crystal & space group & theory & cell volume per atom [Å³/atom] \\
\hline
SiSn & #15 & RPBE & 28.3 \\